First-principles data

The (010) surface of SrPb (space group Cmcm) (12.2 Å thick layer) was studied in DFT-PBE, where its DOS within ~0.2 eV of EF equals 0.411 states/eV per atom.
MgCuAl2 (space group Cmcm) was studied in DFT (r2SCAN), where its DOS within ~0.2 eV of EF equals 0.271 states/eV per atom.
The (11-20) surface of IrCo2 (space group P-3m1) (6.6 Å thick layer) was studied in DFT (r2SCAN), where its DOS within ~0.2 eV of EF equals 0.970 states/eV per atom, its spin polarisation of the electronic states near the Fermi level equals -48.48 % and its maximum atom-resolved spin moment equals 2.107 μ_B.
Within AM05, a thin (111)-oriented layer of Au (thickness of about 12 Å, with substitution of the outermost Au by Fe) is found to have a DOS within ~0.2 eV of EF of 1.038 states/eV per atom, a spin polarisation of the electronic states near the Fermi level of -69.26 % and a maximum atom-resolved spin moment of 3.054 μ_B.
Within DFT-PBE, the (010) surface of Fe2Ni3Al5 (space group C2/m) (4.0 Å thick layer) (remark: doubtful) is found to have a DOS within ~0.2 eV of EF of 1.331 states/eV per atom.
Within DFT-PBEsol, the (111) surface of Au3Zn (space group Pm-3m) (4.6 Å film) (remark: doubtful: the k-mesh, or the interpolation on it, may be too coarse) is found to have a DOS within ~0.2 eV of EF of 0.451 states/eV per atom.
Within DFT (LDA), the (110) surface of SrMgScCd (space group P4mm) (7.8 Å thick layer) is found to have a DOS within ~0.2 eV of EF of 1.236 states/eV per atom.
The (001) surface of monoclinic Cr3Se4 (space group C2/m) (11.4 Å thick layer) was studied in DFT-PBE, where its DOS within ~0.2 eV of EF equals 0.404 states/eV per atom, its spin polarisation of the electronic states near the Fermi level equals 87.83 % and its maximum atom-resolved spin moment equals 3.135 μ_B.
Within DFT (LDA), Ti2SiGe3 (space group C2) is found to have a DOS within ~0.2 eV of EF of 0.363 states/eV per atom.
The (10-10) surface of h-ZrRuP (22.2 Å thick layer) was studied in DFT (r2SCAN), where its DOS within ~0.2 eV of EF equals 0.595 states/eV per atom.
A 2D slab of TaWS4 (space group Pmma) (4-layer) was studied in PBE+D3(BJ), where its DOS within ~0.2 eV of EF equals 0.436 states/eV per atom.
The (001) surface of bunsenite (NiO) (4.2 Å thick layer) was studied in DFT-PBE (remark: not the ground state; doubtful), where its DOS within ~0.2 eV of EF equals 0.392 states/eV per atom.
Within r2SCAN+D3(BJ), the (010) surface of HfTaNbC3 (space group Imm2) (11.2 Å thick layer) is found to have a DOS within ~0.2 eV of EF of 0.379 states/eV per atom.
The (11-20) surface of PdNiBi2 (space group P-3m1) (6.3 Å thick layer) was studied in DFT-PBE, where its DOS within ~0.2 eV of EF equals 0.842 states/eV per atom.
Within DFT-PBE, SnGeSi (space group Imm2) is found to have a DOS within ~0.2 eV of EF of 0.082 states/eV per atom.
The (101) surface of φ-AgIn2 (space group I4/mcm) (4.3 Å thick layer) was studied in DFT-PBEsol (remark: doubtful), where its DOS within ~0.2 eV of EF equals 0.594 states/eV per atom.
Within DFT-PBE, the (110) surface of Heusler MnNi2Sb (space group Fm-3m) (6.3 Å thick layer) is found to have a DOS within ~0.2 eV of EF of 0.706 states/eV per atom, a spin polarisation of the electronic states near the Fermi level of -14.74 % and a maximum atom-resolved spin moment of 3.707 μ_B.
Within DFT-PBE, the (110) surface of HfZr2CN2 (space group I4mm) (6.9 Å thick layer) is found to have a DOS within ~0.2 eV of EF of 0.226 states/eV per atom.
ordered W0.75Mo0.25 (space group Cmmm) was studied in DFT-PBEsol, where its DOS within ~0.2 eV of EF equals 0.496 states/eV per atom.
Within DFT (LDA), the (11-20) surface of MAX-phase Ti2AlN (6.0 Å thick layer) is found to have a DOS within ~0.2 eV of EF of 0.718 states/eV per atom.
ordered CdS0.5Se0.5 (space group P4/mmm) was studied in DFT-PBEsol (remark: doubtful), where its DOS within ~0.2 eV of EF equals 0.127 states/eV per atom.
Within DFT-PBEsol, the (010) surface of RuCuBC (space group Amm2) (7.0 Å thick layer) is found to have a DOS within ~0.2 eV of EF of 0.728 states/eV per atom.
The (001) surface of rock-salt YSb (18.3 Å thick layer) was studied in DFT-PBEsol, where its DOS within ~0.2 eV of EF equals 0.128 states/eV per atom.
Within DFT (LDA), YMoSe3 (space group P3m1) is found to have a DOS within ~0.2 eV of EF of 0.873 states/eV per atom, a spin polarisation of the electronic states near the Fermi level of -0.46 % and a maximum atom-resolved spin moment of 0.119 μ_B.
The (0001) surface of FeCo2 (space group P-3m1) (12.3 Å thick layer) was studied in DFT (LDA), where its DOS within ~0.2 eV of EF equals 1.315 states/eV per atom, its spin polarisation of the electronic states near the Fermi level equals -68.88 % and its maximum atom-resolved spin moment equals 2.417 μ_B.
The (110) surface of HfTi2N3 (space group I4/mmm) (6.5 Å thick layer) was studied in DFT-PBEsol, where its DOS within ~0.2 eV of EF equals 0.366 states/eV per atom.
Within DFT-PBE, LaAuAl3 (space group I4mm) is found to have a DOS within ~0.2 eV of EF of 0.255 states/eV per atom.
Within DFT-PBE, a thin (001)-oriented layer of NbC (thickness of about 11 Å, with substitution of the outermost Nb by Mo) is found to have a DOS within ~0.2 eV of EF of 0.519 states/eV per atom.
A 2D slab of 3R-TaS2 (3-layer) was studied in WC, where its DOS within ~0.2 eV of EF equals 0.732 states/eV per atom.
rutile VO2 was studied in vdW-DF, where its DOS within ~0.2 eV of EF equals 0.548 states/eV per atom, its spin polarisation of the electronic states near the Fermi level equals 99.80 % and its maximum atom-resolved spin moment equals 1.069 μ_B.
A (0001) film of Zn (about 7 Å thick) was studied in DFT-PBEsol, where its DOS within ~0.2 eV of EF equals 0.219 states/eV per atom.
Within DFT (r2SCAN), the (100) surface of LaNi2Ge2 (space group I4/mmm) (4.2 Å thick layer) is found to have a DOS within ~0.2 eV of EF of 0.805 states/eV per atom.